Relaxed structures from a DFT study of these cases:
- C on O's site with added H near the interface of amorphous HfO2 on amorphous InGaZnO4
- C on O's site near the interface of amorphous HfO2 on amorphous InGaZnO4

They can include metastable forms and reference structures, such as a clean host or a free molecule. Learned potentials proposed many of the starting structures, and made any amorphous part.

A periodic cell (CGa20Hf40In20O159Zn20, charge +5, net moment 1 μB), relaxed in r2SCAN:
260
Lattice="11 0 0 0 11 0 0 0 26.3517" pbc="T T T"
O 7.723 1.066 0.002
O 5.906 8.378 0.049
In 1.817 9.343 0.036
O 5.025 0.099 0.473
Ga 0.788 4.514 0.616
In 9.363 2.262 0.75
O 3.309 7.911 0.676
O 10.3 5.897 0.909
Zn 5.145 2.031 1.012
O 0.115 8.38 1.136
In 4.59 9.437 1.544
O 4.282 4.978 1.639
Zn 6.87 7.57 1.619
O 7.236 9.895 1.65
O 7.166 5.519 1.722
In 9.38 9.625 1.837
In 1.905 1.086 1.893
O 0.985 2.986 1.944
O 1.636 5.557 1.899
Zn 7.303 0.754 1.99
O 2.395 10.056 2.034
O 6.685 2.569 2.159
Zn 2.894 3.853 2.338
Ga 8.947 5.624 2.305
Ga 0.425 6.926 2.341
O 3.724 1.986 2.384
O 8.693 7.614 2.356
O 9.316 0.76 2.469
O 9.373 3.734 2.458
In 3.418 6.72 2.45
Zn 5.807 4.401 2.642
O 5.29 7.867 2.791
O 1.717 7.746 3.358
Zn 7.91 3.075 3.52
O 10.376 5.969 3.633
Ga 1.361 9.545 3.63
In 0.278 3.931 3.758
O 10.373 9.41 3.783
O 1.189 0.504 3.919
O 4.482 10.143 3.982
O 6.117 0.781 4.137
C 5.294 10.971 4.096
Zn 3.924 2.343 4.289
O 2.366 3.845 4.337
O 5.215 3.795 4.395
In 10.07 0.511 4.514
O 7.647 6.191 4.52
O 3.757 6.725 4.635
In 9.166 7.706 4.58
In 5.885 7.486 4.802
O 10.596 2.563 5.166
O 7.864 3.464 5.319
O 7.417 8.862 5.265
O 2.045 9.422 5.396
In 3.87 4.872 5.549
O 8.203 0.575 5.585
Ga 2.912 7.869 5.829
O 3.88 1.159 5.906
Ga 7.317 5.095 5.978
In 1.786 0.53 6.078
O 5.689 5.896 6.333
O 4.62 8.543 6.441
O 10.857 10.671 6.408
Ga 7.745 2.082 6.482
O 9.97 7.507 6.503
Ga 7.586 10.118 6.559
Ga 10.692 3.066 6.939
Zn 0.439 8.73 6.873
Ga 4.442 10.36 6.89
O 1.918 7.233 7.2
Zn 4.346 2.528 7.321
O 0.163 4.762 7.374
O 3.413 4.266 7.472
O 8.345 5.016 7.539
O 0.937 1.837 7.629
O 6.335 2.528 7.592
Ga 9.86 6.075 7.623
O 6.076 10.712 7.566
O 9.172 2.267 7.735
Zn 5.336 7.149 7.809
O 2.903 10.651 7.762
Zn 1.887 5.462 8.026
O 8.642 10.051 8.05
In 10.271 0.349 8.352
O 7.042 7.183 8.703
O 0.59 9.397 8.816
In 7.769 3.52 9.006
Zn 5.833 1.06 9.11
Zn 1.956 2.031 9.19
O 3.945 2.498 9.313
O 4.466 6.253 9.277
Ga 2.361 9.828 9.312
O 10.242 6.655 9.385
In 7.877 8.831 9.462
Ga 4.189 4.38 9.638
O 3.744 8.755 9.867
O 2.309 5.309 10.034
Ga 10.982 8.243 10.141
O 7.219 1.826 10.203
O 6.109 4.368 10.158
O 10.061 0.815 10.343
O 2.155 0.286 10.353
Ga 3.158 7.031 10.518
O 9.019 3.915 10.636
In 6.313 6.498 10.597
O 5.047 0.373 10.755
Ga 9.644 5.634 10.838
O 9.431 8.952 10.829
O 1.454 2.595 10.946
O 6.483 8.745 11.009
O 1.516 7.888 11.096
Ga 4.857 9.617 11.147
In 8.305 0.515 11.376
In 3.515 1.627 11.427
Zn 0.607 0.538 11.515
Ga 1.721 4.281 11.56
O 8.195 6.428 11.624
Zn 6.772 3.224 11.736
O 3.734 3.884 11.668
O 0.035 5.092 11.916
O 4.529 6.687 11.871
In 9.828 3.134 12.467
O 0.398 9.92 12.622
Ga 4.451 5.125 12.835
In 8.733 8.403 12.777
O 4.25 9.348 12.824
O 7.963 2.077 12.857
Ga 1.147 8.292 13.021
O 6.178 4.456 13.145
O 8.12 10.442 13.103
O 10.955 1.567 13.165
O 2.971 1.01 13.322
O 10.505 7.393 13.379
O 1.538 3.929 13.471
O 2.052 6.668 13.505
Zn 5.553 8.181 13.535
Zn 7.754 5.709 13.638
O 7.245 7.55 13.862
O 9.428 4.556 13.952
Hf 0.305 5.599 14.107
Zn 10.537 10.754 14.051
Zn 3.314 10.258 14.231
Hf 1.652 2.125 14.365
O 4.189 5.396 14.638
Hf 7.634 0.912 14.699
O 1.886 8.828 14.805
O 5.848 2.231 15.08
Hf 2.988 7.036 15.32
O 4.708 8.079 15.305
Hf 5.645 4.193 15.367
O 9.253 10.953 15.436
O 0.916 0.317 15.556
O 7.308 5.189 15.609
O 8.671 2.381 15.717
O 3.091 2.638 15.763
O 0.365 2.866 15.784
O 10.232 5.991 15.843
O 6.346 10.8 15.77
O 1.673 5.491 15.885
O 3.772 10.568 16.087
Hf 9.107 4.331 16.17
Hf 4.631 1.279 16.469
Hf 10.28 1.295 16.66
Hf 5.687 9.113 16.742
Hf 1.144 9.614 16.735
O 7.357 8.045 16.965
O 2.264 7.768 17.148
O 10.668 8.193 17.143
Hf 1.806 3.412 17.324
O 5.361 4.34 17.318
Hf 0.516 6.349 17.433
O 10.794 4.259 17.624
O 10.438 10.571 17.831
O 4.927 7.391 17.893
O 5.834 1.489 18.038
O 8.222 4.678 17.956
Hf 6.633 6.163 18.115
Hf 8.915 8.748 18.126
O 3.423 2.32 18.226
O 2.234 10.2 18.25
O 0.993 1.831 18.259
O 9.293 1.983 18.3
O 2.027 5.142 18.556
O 5.045 9.889 18.576
O 7.884 10.403 18.589
Hf 3.444 8.463 18.956
Hf 5.152 3.246 19.09
O 8.003 7.201 19.211
Hf 9.694 3.819 19.296
O 10.495 6.09 19.308
Hf 2.443 0.84 19.519
Hf 9.541 0.431 19.606
Hf 6.218 0.241 19.724
O 5.773 5.315 19.725
O 1.576 7.767 19.707
O 9.88 8.842 20.001
O 6.748 2.566 20.151
O 4.452 1.263 20.328
Hf 1.281 5.739 20.351
O 0.41 0.167 20.532
O 8.557 4.834 20.604
O 2.858 9.938 20.565
O 9.604 2.204 20.741
O 4.032 3.853 20.693
O 0.352 3.989 20.668
O 4.184 7.616 20.66
O 7.991 0.213 20.92
Hf 9.167 6.78 20.883
Hf 0.707 9.125 21.017
O 2.142 1.973 21.241
O 5.871 9.955 21.438
Hf 4.555 5.706 21.476
Hf 7.341 3.642 21.705
Hf 0.273 2.226 21.821
O 0.071 7.017 21.769
O 7.769 7.873 21.881
O 2.456 5.936 21.976
Hf 4.054 9.281 22.109
Hf 3.973 2.304 22.169
O 6.327 5.306 22.382
Hf 7.792 9.858 22.386
O 1.998 8.676 22.618
O 9.934 9.606 22.586
O 3.868 0.205 22.85
O 5.989 2.424 22.821
O 8.822 5.769 22.917
O 4.022 4.27 23.084
O 8.521 2.985 23.2
O 4.941 7.564 23.188
Hf 1.42 6.942 23.41
O 0.483 0.866 23.47
O 0.236 3.442 23.474
Hf 7.149 6.845 23.531
O 8.379 0.217 23.976
O 7.164 8.836 24.125
O 3.054 2.206 24.161
Hf 9.588 4.447 24.251
Hf 10.254 10.507 24.361
O 5.963 0.267 24.514
Hf 7.131 2.007 24.498
O 10.94 6.108 24.617
Hf 3.981 0.43 24.846
O 2.851 6.29 24.767
O 0.44 8.722 24.875
O 3.548 9.424 24.885
Hf 1.064 2.157 25.002
Hf 3.927 4.256 24.989
O 5.497 5.753 25.193
Hf 4.393 7.525 25.176
O 8.277 6.503 25.321
O 5.318 2.813 25.592
O 8.105 3.626 25.57
Hf 7.07 10.078 25.781
O 10.632 3.513 25.93
Hf 10.016 7.418 25.855
O 10.644 0.912 25.95
O 2.181 3.781 25.951
O 9.091 9.372 25.98
O 2.212 0.6 26.105
Zn 7 5.067 26.204

A periodic cell (CGa20Hf40In20O159Zn20, charge +6), relaxed in r2SCAN:
260
Lattice="11 0 0 0 11 0 0 0 26.3517" pbc="T T T"
O 7.859 1.153 0.032
O 6.014 8.421 0.044
In 1.71 9.41 0.141
O 5.111 0.111 0.415
Ga 0.806 4.525 0.516
O 3.422 8.335 0.709
Zn 5.169 2.03 0.811
In 9.609 2.187 0.775
O 10.26 5.745 0.807
O 0.054 8.146 1.095
O 4.268 5.126 1.484
Zn 6.948 7.478 1.484
O 7.206 5.463 1.592
O 7.336 9.908 1.607
In 5.045 9.562 1.716
O 0.736 2.922 1.835
O 1.682 5.612 1.751
In 9.534 9.601 1.819
In 1.835 1.151 1.916
O 1.044 10.295 1.917
Zn 7.401 0.752 1.997
O 3.657 2.095 2.139
Ga 8.974 5.594 2.182
O 6.508 2.406 2.345
Zn 2.93 3.948 2.3
In 3.42 6.883 2.304
O 9.267 3.697 2.437
Ga 0.447 6.85 2.363
O 8.683 7.555 2.36
O 9.357 0.744 2.503
Zn 5.787 4.628 2.518
O 5.398 7.782 2.785
O 1.721 7.826 3.272
O 3.538 9.974 3.438
Zn 7.87 3.112 3.522
Zn 4.993 2.115 3.605
O 10.352 5.913 3.588
O 5.375 0.161 3.706
In 0.123 3.839 3.687
Ga 1.212 9.57 3.686
O 10.24 9.35 3.878
O 1.176 0.527 4.145
O 2.122 3.95 4.096
O 5.096 3.894 4.154
C 4.258 10.729 4.154
In 9.982 0.475 4.547
O 7.559 6.059 4.547
O 3.686 6.637 4.524
In 9.061 7.61 4.55
In 5.791 7.318 4.804
O 10.338 2.584 5.157
O 7.524 3.333 5.316
In 3.607 4.701 5.304
O 7.318 8.672 5.336
O 3.898 0.116 5.355
O 7.991 0.501 5.475
O 1.754 9.205 5.529
Ga 2.753 7.677 5.749
Ga 7.209 4.996 6.012
In 1.675 0.35 6.166
O 5.514 5.645 6.331
O 4.485 8.285 6.438
O 10.681 10.642 6.436
Ga 7.667 1.975 6.478
O 9.861 7.373 6.494
Ga 7.509 10.029 6.494
Ga 10.612 2.986 6.931
Zn 0.314 8.595 6.85
Ga 4.409 10.038 6.918
O 3.05 4.024 7.14
O 1.835 7.013 7.157
O 0.063 4.632 7.529
O 8.263 4.893 7.549
O 6.004 10.553 7.537
O 0.86 1.762 7.622
Zn 4.54 3.077 7.636
Ga 9.785 5.971 7.647
O 9.073 2.175 7.717
O 6.266 2.405 7.651
O 2.963 10.727 7.744
Zn 5.253 6.904 7.792
O 8.539 10.004 8.015
Zn 1.856 5.322 8.077
In 10.177 0.275 8.375
O 6.945 7.054 8.71
O 0.578 9.347 8.748
Zn 5.858 0.858 9.047
In 7.742 3.427 9.068
Zn 1.813 2.172 9.189
O 4.36 6.153 9.303
Ga 2.313 9.888 9.283
O 3.782 2.705 9.427
O 10.13 6.648 9.387
In 7.845 8.707 9.386
O 3.654 8.754 9.836
O 7.175 1.708 10.133
Ga 4.126 4.431 10.065
O 2.214 5.308 10.124
Ga 10.933 8.235 10.104
O 2.01 0.34 10.288
O 10.024 0.831 10.325
O 6.08 4.349 10.284
Ga 3.056 7.044 10.516
O 4.853 0.346 10.598
O 8.902 3.92 10.728
In 6.259 6.519 10.666
O 9.382 8.981 10.751
Ga 9.558 5.644 10.872
O 6.43 8.757 10.917
O 1.392 2.641 10.99
O 1.44 7.916 11.097
Ga 4.813 9.604 11.106
In 8.29 0.552 11.382
In 3.402 1.618 11.397
Zn 0.535 0.552 11.55
Ga 1.618 4.311 11.675
O 8.148 6.499 11.652
O 4.446 6.715 11.84
Zn 6.779 3.369 11.86
O 3.648 3.956 11.884
O 10.937 5.126 11.958
In 9.77 3.187 12.58
O 0.247 9.896 12.604
In 8.747 8.458 12.736
O 4.324 9.468 12.837
O 7.858 2.112 12.856
Ga 4.396 5.269 12.973
Ga 1.099 8.301 13.025
O 7.96 10.455 13.05
O 10.823 1.547 13.173
O 6.152 4.621 13.231
O 2.814 1.038 13.273
O 10.466 7.422 13.421
O 2.047 6.666 13.474
O 1.356 3.917 13.552
Zn 5.666 8.472 13.681
Zn 7.747 5.827 13.815
O 7.289 7.674 13.915
O 9.378 4.609 14.034
Zn 10.402 10.726 14.052
Hf 0.266 5.666 14.184
Zn 3.285 10.323 14.205
Hf 1.542 2.104 14.439
Hf 7.452 0.929 14.675
O 1.888 8.86 14.738
O 4.204 5.476 14.773
O 5.716 2.259 15.086
Hf 3.005 7.131 15.318
Hf 5.67 4.229 15.437
O 4.725 8.216 15.376
O 9.046 10.9 15.396
O 0.755 0.337 15.497
O 8.507 2.37 15.679
O 7.337 5.215 15.731
O 6.114 10.796 15.714
O 2.956 2.644 15.798
O 0.186 2.849 15.849
O 1.656 5.626 15.861
O 10.206 6.009 15.928
O 3.365 10.734 16.081
Hf 9.175 4.282 16.241
Hf 4.539 1.265 16.51
Hf 10.09 1.222 16.57
Hf 1.29 9.725 16.729
Hf 5.859 9.047 16.845
O 7.51 8 16.951
O 2.387 7.849 17.15
O 10.802 8.255 17.132
Hf 1.782 3.385 17.423
O 5.375 4.348 17.369
Hf 0.591 6.407 17.47
O 10.875 4.322 17.66
O 10.483 10.609 17.795
O 5.079 7.416 17.95
O 5.862 1.494 18.008
O 8.298 4.639 18.015
Hf 9.037 8.747 18.132
O 3.47 2.297 18.221
Hf 6.757 6.123 18.158
O 9.33 2.017 18.253
O 2.24 10.228 18.353
O 1.032 1.921 18.502
O 5.072 9.95 18.537
O 7.93 10.384 18.523
O 2.106 5.152 18.56
Hf 3.53 8.497 18.999
Hf 5.199 3.236 19.115
O 8.116 7.199 19.224
Hf 9.812 3.821 19.326
O 10.594 6.12 19.345
Hf 9.654 0.449 19.584
Hf 2.538 0.858 19.599
Hf 6.302 0.282 19.708
O 1.669 7.766 19.703
O 5.907 5.286 19.772
O 9.975 8.889 19.989
O 6.83 2.539 20.121
O 4.545 1.316 20.331
Hf 1.387 5.749 20.381
O 0.487 0.179 20.578
O 8.685 4.84 20.637
O 2.959 9.945 20.607
O 9.709 2.2 20.689
O 4.11 3.889 20.729
O 0.444 4.012 20.709
O 4.271 7.634 20.675
O 8.093 0.205 20.871
Hf 9.264 6.789 20.92
Hf 0.806 9.134 21.013
O 2.25 1.996 21.302
O 5.951 9.985 21.426
Hf 4.662 5.753 21.528
Hf 7.416 3.646 21.658
Hf 0.368 2.203 21.805
O 0.171 7.037 21.785
O 7.842 7.889 21.875
O 2.552 5.966 22.017
Hf 4.082 2.358 22.214
Hf 4.146 9.304 22.187
O 6.447 5.292 22.394
Hf 7.865 9.863 22.355
O 2.058 8.703 22.614
O 10.005 9.591 22.58
O 3.984 0.292 22.785
O 6.107 2.476 22.828
O 8.93 5.825 22.949
O 8.678 2.959 23.089
O 4.109 4.319 23.142
O 5.045 7.465 23.139
O 0.596 0.842 23.449
O 0.423 3.416 23.443
Hf 1.519 6.977 23.435
Hf 7.203 6.857 23.538
O 8.468 0.221 23.989
O 7.157 8.897 24.09
O 3.233 2.211 24.238
Hf 9.74 4.402 24.155
Hf 10.355 10.489 24.336
O 6.067 0.403 24.54
Hf 7.296 2.063 24.462
O 3.833 9.388 24.486
O 0.055 6.066 24.615
Hf 4.071 0.36 24.794
O 2.937 6.379 24.869
O 0.53 8.712 24.873
Hf 1.211 2.121 24.968
Hf 4.012 4.359 25.046
O 5.593 5.854 25.151
Hf 4.506 7.614 25.167
O 8.266 6.606 25.346
O 8.262 3.677 25.442
O 5.566 3.094 25.64
Hf 7.193 10.137 25.736
O 10.729 3.437 25.819
Hf 10.055 7.365 25.8
O 10.814 0.855 25.929
O 2.268 3.763 25.982
O 9.192 9.397 25.964
O 2.369 0.482 26.081
Zn 7.022 4.96 26.071

A periodic cell (CGa20Hf40In20O159Zn20, charge +6), relaxed in r2SCAN:
260
Lattice="11 0 0 0 11 0 0 0 26.3517" pbc="T T T"
O 7.662 1.152 0.003
O 5.847 8.413 0.108
In 1.745 9.328 0.053
O 5.05 0.163 0.436
In 9.294 2.33 0.716
Ga 0.991 4.312 0.665
O 3.297 7.834 0.801
Zn 5.133 2.085 0.972
O 9.9 6.183 0.965
O 0.022 8.542 1.107
In 4.416 9.506 1.367
O 7.403 9.924 1.442
Zn 6.987 7.825 1.541
O 1.383 5.78 1.554
O 4.154 4.973 1.72
O 7.014 5.721 1.746
In 1.947 1.088 1.943
In 9.414 9.741 1.859
Zn 7.149 0.71 2.049
O 1.078 3.006 2.083
O 2.388 10.038 2.09
Ga 0.181 6.999 2.24
O 6.587 2.587 2.258
O 3.785 1.906 2.426
O 9.328 3.847 2.42
Ga 8.759 5.736 2.421
In 3.081 6.562 2.514
O 9.204 0.927 2.557
Zn 5.795 4.442 2.613
O 8.588 7.797 2.587
Zn 3.09 3.69 2.732
O 5.519 9.008 3.174
O 1.507 7.708 3.345
Zn 8.055 2.883 3.468
O 5.848 0.21 3.629
In 0.177 4.095 3.735
O 10.249 6.049 3.653
Ga 1.331 9.519 3.683
O 10.36 9.515 3.808
C 5.314 10.095 3.898
O 1.222 0.508 3.959
O 2.152 4.657 4.137
Zn 4.709 1.863 4.209
O 4.978 3.768 4.267
O 7.606 6.199 4.55
O 3.929 6.906 4.519
In 10.098 0.582 4.551
In 9.172 7.767 4.656
O 4.47 9.961 4.826
In 5.926 7.487 5.028
O 10.585 2.67 5.137
O 7.687 3.389 5.225
O 7.453 8.831 5.423
O 8.147 0.598 5.515
In 3.774 4.924 5.465
O 1.959 9.332 5.454
O 3.919 1.299 5.938
Ga 3.022 7.894 5.895
Ga 7.301 5.023 5.957
In 1.869 0.54 6.071
O 5.654 5.761 6.362
O 10.88 10.728 6.404
Ga 7.737 2.086 6.481
O 9.984 7.521 6.554
Ga 7.625 10.184 6.596
O 4.676 8.388 6.704
Ga 4.534 10.372 6.715
Ga 10.713 3.078 6.939
Zn 0.51 8.694 6.851
O 1.967 7.148 7.158
Zn 4.36 2.627 7.32
O 3.285 4.235 7.309
O 0.167 4.75 7.456
O 8.389 4.943 7.466
O 6.1 10.772 7.51
O 0.975 1.855 7.599
O 6.358 2.569 7.615
Ga 9.866 6.058 7.634
O 9.191 2.241 7.694
O 2.999 10.589 7.654
Zn 5.365 6.996 7.905
Zn 1.924 5.427 8.063
O 8.65 10.083 8.1
In 10.328 0.341 8.346
O 7.112 7.023 8.743
O 0.66 9.37 8.779
In 7.804 3.499 9.02
Zn 5.879 1.04 9.064
Zn 1.96 2.107 9.169
Ga 2.447 9.836 9.226
O 3.949 2.566 9.313
O 4.501 6.163 9.378
O 10.227 6.689 9.387
In 7.98 8.691 9.41
Ga 4.251 4.346 9.837
O 3.745 8.714 9.88
O 2.319 5.297 10.087
Ga 0.037 8.264 10.138
O 2.162 0.297 10.249
O 7.265 1.777 10.177
O 6.182 4.334 10.247
O 10.123 0.824 10.321
O 9.088 3.91 10.603
Ga 3.166 7.013 10.565
O 5.03 0.353 10.664
In 6.357 6.478 10.682
Ga 9.685 5.633 10.836
O 9.475 8.977 10.811
O 6.529 8.729 10.928
O 1.503 2.587 10.955
O 1.52 7.847 11.13
Ga 4.91 9.598 11.097
In 8.372 0.49 11.342
In 3.517 1.58 11.394
Zn 0.659 0.516 11.497
Ga 1.73 4.27 11.598
O 8.255 6.431 11.647
O 3.776 3.869 11.727
Zn 6.801 3.201 11.78
O 0.047 5.082 11.938
O 4.553 6.69 11.926
In 9.842 3.133 12.47
O 0.422 9.902 12.604
O 7.985 2.057 12.837
In 8.777 8.399 12.769
O 4.33 9.393 12.793
Ga 4.477 5.128 12.891
Ga 1.163 8.27 13.035
O 10.961 1.549 13.133
O 8.15 10.431 13.068
O 6.215 4.474 13.178
O 2.953 0.981 13.283
O 10.526 7.383 13.41
O 1.543 3.906 13.486
O 2.075 6.635 13.517
Zn 5.583 8.198 13.528
Zn 7.795 5.723 13.692
O 7.273 7.56 13.849
O 9.439 4.539 13.968
Zn 10.54 10.743 14.021
Hf 0.32 5.579 14.13
Zn 3.338 10.238 14.203
Hf 1.65 2.087 14.364
Hf 7.641 0.886 14.681
O 4.207 5.356 14.688
O 1.913 8.81 14.789
O 5.852 2.203 15.059
Hf 3.012 7.007 15.327
O 4.72 8.066 15.277
Hf 5.692 4.166 15.373
O 9.261 10.929 15.412
O 0.916 0.301 15.535
O 7.337 5.191 15.65
O 8.659 2.353 15.713
O 6.361 10.766 15.744
O 3.081 2.6 15.753
O 0.347 2.853 15.772
O 1.683 5.463 15.898
O 10.243 5.965 15.861
O 3.778 10.553 16.058
Hf 9.137 4.293 16.188
Hf 4.63 1.257 16.451
Hf 10.278 1.266 16.649
Hf 5.713 9.082 16.72
Hf 1.148 9.593 16.71
O 7.373 8.007 16.952
O 2.275 7.746 17.135
O 10.684 8.168 17.135
Hf 1.811 3.389 17.316
O 5.378 4.302 17.315
Hf 0.531 6.329 17.446
O 10.809 4.231 17.639
O 10.444 10.544 17.811
O 4.936 7.345 17.855
O 5.84 1.46 18.019
O 8.239 4.635 17.969
Hf 6.651 6.123 18.098
Hf 8.926 8.716 18.113
O 0.999 1.8 18.239
O 3.429 2.29 18.21
O 2.243 10.172 18.216
O 9.303 1.955 18.296
O 5.051 9.848 18.544
O 2.038 5.113 18.567
O 7.893 10.37 18.567
Hf 3.454 8.424 18.911
Hf 5.161 3.213 19.079
O 8.01 7.171 19.203
Hf 9.7 3.787 19.305
O 10.501 6.063 19.316
Hf 2.444 0.809 19.489
Hf 9.551 0.396 19.596
Hf 6.227 0.212 19.689
O 5.784 5.268 19.717
O 1.581 7.729 19.677
O 9.892 8.821 19.987
O 6.755 2.548 20.141
O 4.455 1.221 20.315
Hf 1.281 5.71 20.355
O 0.422 0.131 20.513
O 2.855 9.892 20.519
O 8.571 4.815 20.61
O 4.189 7.563 20.621
O 9.623 2.163 20.739
O 4.018 3.81 20.674
O 0.358 3.963 20.688
O 7.984 0.2 20.893
Hf 9.168 6.769 20.879
Hf 0.735 9.091 20.98
O 2.144 1.93 21.221
Hf 4.525 5.653 21.445
O 5.869 9.925 21.385
Hf 7.318 3.652 21.69
Hf 0.284 2.194 21.817
O 0.073 7.019 21.766
O 7.768 7.882 21.862
O 2.445 5.927 21.985
Hf 4.066 9.226 22.037
Hf 3.969 2.252 22.147
O 6.287 5.31 22.376
Hf 7.766 9.87 22.371
O 2.013 8.665 22.602
O 9.884 9.606 22.579
O 5.97 2.434 22.794
O 3.856 0.102 22.852
O 8.795 5.768 22.915
O 3.991 4.228 23.061
O 8.487 3.009 23.204
O 4.87 7.564 23.218
Hf 1.402 6.95 23.414
O 0.498 0.834 23.462
O 0.215 3.403 23.492
Hf 7.101 6.871 23.483
O 8.333 0.22 23.984
O 3.046 2.131 24.118
O 7.035 8.869 24.081
Hf 9.601 4.46 24.241
Hf 10.233 10.489 24.333
O 5.923 0.344 24.483
Hf 7.096 2.066 24.494
O 10.897 6.116 24.596
Hf 3.947 0.397 24.829
O 2.82 6.256 24.796
O 0.455 8.716 24.835
Hf 1.046 2.112 24.996
Hf 3.934 4.255 24.962
O 3.5 9.403 25.071
O 5.465 5.753 25.223
Hf 4.355 7.481 25.206
O 8.171 6.605 25.263
O 5.353 2.89 25.581
O 8.124 3.702 25.59
Hf 7.091 10.153 25.703
Hf 9.933 7.457 25.782
O 9.079 9.386 25.842
O 10.581 0.943 25.94
O 2.285 3.598 25.963
O 10.681 3.567 25.99
O 2.171 0.578 26.154
Zn 7.032 5.17 26.22
